Calculated properties

Crystal, Symmetry, Case, Functional, Remark, Formation energy [eV per atom]
SnHgSe2, R3m, "two-dimensional structure, 1-layer", r2SCAN+D3(BJ), -, -0.13
Mo3VS2Se6, Pm, -, rev-vdW-DF2, -, -0.76
Y3RhIn2Al3, P-62m, -, optB88-vdW, doubtful: it includes the strain energy of another functional's geometry, -0.68
RbMgAuTe2, Cmme, -, PBEsol+D3, doubtful: it includes the strain energy of another functional's geometry, -0.69
In3GaTe3Se, -, two-dimensional structure, GGA-PBEsol, -, -0.30
K2CdSiTe4, I-42m, -, PET-OMAD-S (machine-learned potential), -, -0.58
Au5Cu3, P4/mmm, -, r²SCAN, -, -0.05
Sc6O3N2, C2/m, -, HSE, -, -2.46
HfSnZnN, Cmcm, -, optB86b-vdW, doubtful: it includes the strain energy of another functional's geometry, -0.37
Ge3PO4F3, P1, -, GGA-PBEsol, -, -1.91
TiW4, I4/m, -, HSE, doubtful: it includes the strain energy of another functional's geometry, -0.05
Cs4CrS4, I-42m, -, vdW-DF2, doubtful: it includes the strain energy of another functional's geometry, -1.26
Rb2ZrCl4Br2, C2/m, -, r2SCAN+SOC, -, -2.19
Th2NSbO, I-4m2, -, r²SCAN, doubtful: it includes the strain energy of another functional's geometry, -2.49
Hf3Pt2Ag3, P-62m, -, GGA-PBEsol, -, -0.54
CrMo2CN2, P-6m2, -, GGA-PBEsol, -, -0.48
Ti4CuGaN2, P-6m2, -, DFT-LDA, doubtful: it includes the strain energy of another functional's geometry, -1.33
TiRhPtAu, I-4m2, -, GGA-PBEsol, -, -0.62
Y6LaSbO12, R-3, -, GGA-PBEsol, -, -3.26
ScRhPtSn, I-4m2, -, r²SCAN, -, -0.94
K4In4AsP3, P1, -, r2SCAN+D3(BJ), -, -0.55
CsNa2Bi, Fm-3m, -, HSE, doubtful: it includes the strain energy of another functional's geometry, -0.39
HfZrTaSe6, Cm, -, r2SCAN+D3(BJ), -, -1.32
Ta2MoZnGa, Pmc21, -, r²SCAN, -, -0.13
Ag2CuSnSe4, I-42m, -, SevenNet-l3i5 (machine-learned potential), -, -0.21
Y2VIr3, R-3m, -, GGA-PBEsol, -, -0.80
Pt8Au, Immm, -, PET-OMAD-S (machine-learned potential), -, 0.03
Co2Cu2Al, R-3m, -, HSE, doubtful: it includes the strain energy of another functional's geometry, 0.33
AlGaSe3, Cc, -, HSE, -, -0.85
CaTi2O4, Cmcm, -, GGA-PBEsol, -, -3.07
VMo4Sn, Cmmm, -, AM05, doubtful: it includes the strain energy of another functional's geometry, 0.09
Mg4IrPdIn2, P-6m2, -, DFT-LDA, doubtful: it includes the strain energy of another functional's geometry, -0.37